First-principles data

- WSi2 in I4/mmm, W on Si's site: RPBE + dilute-defect thermodynamics with r2SCAN vibrations (remark: not checked against measurements; may not be converged with the cell's size) log10 of the equilibrium concentration per lattice site at 400 °C (stoichiometric crystal) -30.8, log10 of the equilibrium concentration per lattice site at 400 °C (0.2 at.% excess Si) -45.9, log10 of the equilibrium concentration per lattice site at 400 °C (0.2 at.% excess W) -2.8